Simulation summary

formula; space group; theory; result
LaSn3NbW3O16; No. 1; r²SCAN with independent particles and HSE06's gap; "reciprocal dispersive power 19.2; difference in optical absorption threshold between polarizations 0.13 eV; ion-clamped dielectric constant within the independent-particle approximation (IPA) 4.66; photovoltaic efficiency limit for an absorber thickness of 500 nm 0.5 %; linear absorption coefficient at a wavelength of 589 nm 0.00 per μm"
La2ZnO4; Pnma; r²SCAN with independent particles and HSE06's gap; "reciprocal dispersive power 34.0; difference in optical absorption threshold between polarizations 0.66 eV; ion-clamped dielectric constant within the independent-particle approximation (IPA) 3.65; photovoltaic efficiency limit for an absorber thickness of 500 nm 0.0 %; linear absorption coefficient at a wavelength of 589 nm 0.00 per μm"
sphene (CaTiSiO5); No. 15; r²SCAN with independent particles and HSE06's gap; "reciprocal dispersive power 27.7; difference in optical absorption threshold between polarizations 0.13 eV; ion-clamped dielectric constant within the independent-particle approximation (IPA) 3.75; photovoltaic efficiency limit for an absorber thickness of 500 nm 0.0 %; linear absorption coefficient at a wavelength of 589 nm 0.00 per μm"
KLaP2S6; P21/c; r²SCAN+rVV10 with independent particles and HSE06's gap; reciprocal dispersive power 18.0